Within PBEsol, the (010) face of Ga5AlN3Sb3 (Cm) (11.1 Å thick layer) is found to have an ionization energy of 4.7 eV. The (010) face of CaO2 (calcium peroxide) (C2/c) (5.3 Å thick layer) was studied in HSE06, where its ionization energy equals 3.9 eV. Within PBEsol, the (010) face of InAl3P2As2 (Cm) (10.0 Å thick layer) is found to have an ionization energy of 5.4 eV. Within r²SCAN+D3(BJ), the (010) face of MgCdO2 (Pmmn) (9.0 Å thick layer) is found to have an ionization energy of 5.2 eV. Within r²SCAN+D3(BJ), a sheet of LaH2I (P-3m1) (1 layer) is found to have an ionization energy of 6.3 eV. Within GAM, the (100) surface of Rb5H3Cl2 (C2/m) (12.5 Å film) is found to have an ionization energy of 3.5 eV. The (100) face of Sr2MgBi2 (Cmc21) (9.7 Å thick layer) was studied in PBEsol, where its ionization energy equals 3.7 eV. The (010) face of YSbS3 (P21/m) (12.2 Å thick layer) was studied in LDA, where its ionization energy equals 5.2 eV. The (010) face of Cu2HfS3 (P21/m) (7.3 Å thick layer) was studied in optB88-vdW, where its ionization energy equals 5.4 eV. Within PBEsol, the (11-20) face of Mg2STe (R3m) (6.4 Å thick layer) is found to have an ionization energy of 5.7 eV. The (100) surface of TiMoVO6 (P42nm) (9.4 Å film) was studied in PBEsol, where its ionization energy equals 5.4 eV. Within r²SCAN, the (010) face of Cs2BaCd2O4 (C2/m) (7.9 Å thick layer) is found to have an ionization energy of 3.7 eV. The (11-20) face of RbBrF2 (R-3m) (9.1 Å thick layer) was studied in LDA, where its ionization energy equals 6.2 eV. A sheet of rhombohedral chromium(III) chloride (1 monolayer) was studied in LDA, where its ionization energy equals 6.7 eV. The (100) surface of Ba2HfSe4 (I4/mmm) (12.8 Å film) was studied in HISS, where its ionization energy equals 5.1 eV. Within MVS, the (001) face of KCN (potassium cyanide) (Pmmn) (21.1 Å thick layer) is found to have an ionization energy of 6.7 eV. Within HSE06, the (100) face of barite (barium sulfate) (13.3 Å thick layer) is found to have an ionization energy of 6.3 eV. Within HISS, the (11-20) face of Al4PAsSb2 (P3m1) (8.3 Å thick layer) is found to have an ionization energy of 5.7 eV. The (110) surface of Al2AsBi (I-42d) (4.3 Å film) was studied in rev-vdW-DF2, where its ionization energy equals 5.2 eV. Within MS1, the (001) face of LaAl3O6 (C2/c) (8.2 Å thick layer) is found to have an ionization energy of 6.1 eV. Within r²SCAN, a (010) film of Cr2O3 (chromia) (thickness ≈ 8 Å, Al substituted for the outermost Cr) is found to have an ionization energy of 5.1 eV. Within HSE06, the (110) face of SrScCuSeTe2 (Cmcm) (11.9 Å thick layer) is found to have an ionization energy of 5.1 eV. The (100) face of AcZnPO (P4/nmm) (18.3 Å thick layer) was studied in r²SCAN+D3(BJ), where its ionization energy equals 3.8 eV. Within SOGGA, a sheet of PtTeCl2 is found to have an ionization energy of 6.7 eV.